Relaxed structures from a DFT study of these cases:
- a 2-atom Mo cluster on Si(100)-(2×1), with one NH2 and one H on each dimer, and every NH2 on the same side of the row
- a single Mo adatom on Si(100)-(2×1), with one NH2 and one H on each dimer, and every NH2 on the same side of the row
- a 3-atom Mo cluster on Si(100)-(2×1), with one NH2 and one H on each dimer, and every NH2 on the same side of the row

They can include metastable forms and reference structures, such as a clean host or a free molecule. Learned potentials proposed many of the starting structures, and made any amorphous part.

A slab (H28Mo2N4Si56), relaxed in r2SCAN+rVV10 with the first 32 atoms held:
90
Lattice="10.8715 0 0 0 10.8715 0 0 0 29.7" pbc="T T F"
H 0.806 0.806 2.006
H 6.239 0.804 2
H 1.912 1.912 2.006
H 7.35 1.914 2
H 3.524 3.524 2.006
H 8.957 3.522 2
H 4.63 4.63 2.006
H 10.068 4.632 2
H 0.804 6.239 2
H 6.242 6.242 2.006
H 7.348 7.348 2.006
H 1.914 7.35 2
H 3.522 8.957 2
H 8.959 8.959 2.006
H 4.632 10.068 2
H 10.066 10.066 2.006
Si 0 0 2.928
Si 5.436 0 2.928
Si 2.718 2.718 2.928
Si 8.154 2.718 2.928
Si 0 5.436 2.928
Si 5.436 5.436 2.928
Si 2.718 8.154 2.928
Si 8.154 8.154 2.928
Si 4.077 1.359 4.287
Si 9.513 1.359 4.287
Si 1.359 4.077 4.287
Si 6.795 4.077 4.287
Si 4.077 6.795 4.287
Si 9.513 6.795 4.287
Si 1.359 9.513 4.287
Si 6.795 9.513 4.287
Si 5.47 2.685 5.627
Si 2.783 5.371 5.57
Si 8.164 5.435 5.649
Si 10.853 8.173 5.584
Si 2.719 10.861 5.649
Si 8.102 0.052 5.664
Si 10.857 2.705 5.687
Si 5.449 8.169 5.687
Si 1.413 6.742 6.786
Si 4.115 4.041 6.936
Si 1.328 1.28 7.025
Si 6.874 6.826 7.027
Si 9.471 9.555 6.971
Si 6.765 1.388 7.113
Si 9.473 4.075 7.06
Si 4.079 9.553 7.06
Si 2.733 2.7 8.242
Si 5.453 5.423 8.246
Si 0.019 5.509 8.269
Si 2.648 8.133 8.269
Mo 0.12 8.036 8.432
Si 8.299 8.114 8.448
Si 0.041 10.726 8.447
Si 5.393 0.02 8.486
Si 8.133 2.761 8.484
Si 1.393 4.064 9.595
Si 4.093 6.766 9.605
Si 9.534 1.318 9.724
Si 6.837 9.491 9.728
Si 3.94 1.413 9.793
Si 6.74 4.212 9.793
Mo 1.289 6.866 10.14
Si 9.649 7.246 10.587
Si 0.911 9.378 10.589
Si 0.443 2.346 10.922
Si 3.183 4.971 10.853
Si 5.818 7.709 10.932
Si 4.905 3.247 10.976
Si 2.079 0.56 11.059
Si 7.6 6.069 11.058
Si 8.188 10.84 11.087
Si 9.764 9.264 11.815
N 7.197 0.964 12.111
N 2.358 5.786 12.196
H 5.15 3.003 12.43
H 2.511 0.494 12.501
N 0.142 3.033 12.508
H 10.35 3.798 12.536
H 7.67 5.636 12.499
N 5.158 8.002 12.53
H 6.444 0.548 12.639
H 7.612 1.727 12.625
H 4.432 8.707 12.588
H 1.746 5.212 12.766
H 2.923 6.399 12.775
H 10.815 2.39 13.264
H 5.816 8.136 13.287
H 9.914 9.113 13.301

A slab (H28Mo2N4Si56), relaxed in PBEsol with the first 32 atoms held:
90
Lattice="10.8715 0 0 0 10.8715 0 0 0 29.7" pbc="T T F"
H 0.806 0.806 2.006
H 6.239 0.804 2
H 1.912 1.912 2.006
H 7.35 1.914 2
H 3.524 3.524 2.006
H 8.957 3.522 2
H 4.63 4.63 2.006
H 10.068 4.632 2
H 0.804 6.239 2
H 6.242 6.242 2.006
H 7.348 7.348 2.006
H 1.914 7.35 2
H 3.522 8.957 2
H 8.959 8.959 2.006
H 4.632 10.068 2
H 10.066 10.066 2.006
Si 0 0 2.928
Si 5.436 0 2.928
Si 2.718 2.718 2.928
Si 8.154 2.718 2.928
Si 0 5.436 2.928
Si 5.436 5.436 2.928
Si 2.718 8.154 2.928
Si 8.154 8.154 2.928
Si 4.077 1.359 4.287
Si 9.513 1.359 4.287
Si 1.359 4.077 4.287
Si 6.795 4.077 4.287
Si 4.077 6.795 4.287
Si 9.513 6.795 4.287
Si 1.359 9.513 4.287
Si 6.795 9.513 4.287
Si 5.473 2.681 5.62
Si 2.792 5.362 5.562
Si 8.162 5.436 5.643
Si 10.847 8.179 5.582
Si 2.719 10.863 5.643
Si 8.1 0.054 5.662
Si 10.858 2.705 5.684
Si 5.45 8.168 5.684
Si 1.413 6.741 6.757
Si 4.12 4.035 6.927
Si 1.325 1.276 7.021
Si 9.467 4.07 7.05
Si 6.879 6.83 7.021
Si 4.084 9.559 7.05
Si 9.468 9.558 6.97
Si 6.766 1.389 7.107
Si 2.732 2.701 8.229
Si 5.453 5.423 8.23
Si 0.005 5.524 8.241
Si 2.631 8.149 8.241
Mo 0.112 8.042 8.401
Si 5.4 0.02 8.475
Si 8.133 2.755 8.475
Si 8.319 8.087 8.451
Si 0.067 10.706 8.451
Si 1.381 4.075 9.566
Si 4.079 6.774 9.568
Si 9.542 1.304 9.704
Si 6.851 9.484 9.705
Si 3.942 1.412 9.773
Si 6.742 4.213 9.773
Mo 1.313 6.84 10.098
Si 9.677 7.232 10.558
Si 0.923 9.348 10.558
Si 3.183 4.971 10.812
Si 0.454 2.338 10.892
Si 4.906 3.249 10.946
Si 5.816 7.701 10.894
Si 2.077 0.545 11.014
Si 7.608 6.078 11.014
Si 8.193 10.833 11.067
Si 9.772 9.255 11.783
N 7.195 0.961 12.091
N 2.336 5.815 12.135
H 5.139 3.015 12.417
H 2.507 0.485 12.47
N 0.171 3.023 12.489
H 10.331 3.758 12.526
H 7.667 5.65 12.47
N 5.134 7.985 12.492
H 4.405 8.701 12.535
H 6.438 0.534 12.623
H 7.62 1.723 12.616
H 1.714 5.238 12.71
H 2.91 6.438 12.713
H 0.019 2.365 13.255
H 5.795 8.128 13.258
H 9.927 9.1 13.28

A slab (H28Mo2N4Si56), relaxed in rev-vdW-DF2 with the first 32 atoms held:
90
Lattice="10.8715 0 0 0 10.8715 0 0 0 29.7" pbc="T T F"
H 0.806 0.806 2.006
H 6.239 0.804 2
H 1.912 1.912 2.006
H 7.35 1.914 2
H 3.524 3.524 2.006
H 8.957 3.522 2
H 4.63 4.63 2.006
H 10.068 4.632 2
H 0.804 6.239 2
H 6.242 6.242 2.006
H 7.348 7.348 2.006
H 1.914 7.35 2
H 3.522 8.957 2
H 8.959 8.959 2.006
H 4.632 10.068 2
H 10.066 10.066 2.006
Si 0 0 2.928
Si 5.436 0 2.928
Si 2.718 2.718 2.928
Si 8.154 2.718 2.928
Si 0 5.436 2.928
Si 5.436 5.436 2.928
Si 2.718 8.154 2.928
Si 8.154 8.154 2.928
Si 4.077 1.359 4.287
Si 9.513 1.359 4.287
Si 1.359 4.077 4.287
Si 6.795 4.077 4.287
Si 4.077 6.795 4.287
Si 9.513 6.795 4.287
Si 1.359 9.513 4.287
Si 6.795 9.513 4.287
Si 5.468 2.686 5.638
Si 2.787 5.367 5.578
Si 10.85 8.176 5.598
Si 8.1 0.054 5.674
Si 10.859 2.702 5.696
Si 8.163 5.435 5.657
Si 5.452 8.167 5.696
Si 2.719 10.863 5.657
Si 1.413 6.742 6.797
Si 1.325 1.276 7.048
Si 4.114 4.04 6.96
Si 6.879 6.829 7.047
Si 9.468 9.558 6.994
Si 6.764 1.39 7.132
Si 9.473 4.072 7.072
Si 4.082 9.553 7.072
Si 2.728 2.7 8.273
Si 5.456 5.425 8.272
Si 0.011 5.515 8.287
Si 2.641 8.143 8.288
Si 5.394 0.017 8.509
Si 8.137 2.761 8.509
Mo 0.117 8.035 8.485
Si 8.309 8.105 8.486
Si 0.048 10.718 8.485
Si 1.383 4.068 9.635
Si 4.087 6.77 9.632
Si 9.536 1.315 9.761
Si 3.94 1.408 9.826
Si 6.747 4.214 9.826
Si 6.839 9.489 9.761
Mo 1.297 6.854 10.191
Si 9.665 7.23 10.675
Si 0.922 9.361 10.671
Si 3.191 4.963 10.889
Si 0.438 2.347 10.972
Si 4.918 3.236 11.015
Si 5.805 7.716 10.971
Si 2.085 0.559 11.113
Si 7.593 6.07 11.115
Si 8.185 10.84 11.13
Si 9.759 9.267 11.888
N 7.176 0.978 12.149
N 2.367 5.798 12.24
H 5.147 3.008 12.485
H 2.535 0.501 12.561
N 0.13 3.044 12.567
H 10.303 3.79 12.598
H 7.648 5.62 12.563
N 5.108 8.024 12.567
H 4.373 8.736 12.599
H 6.428 0.544 12.689
H 7.609 1.726 12.689
H 1.751 5.225 12.824
H 2.947 6.419 12.812
H 10.835 2.395 13.338
H 5.758 8.177 13.339
H 9.894 9.135 13.388
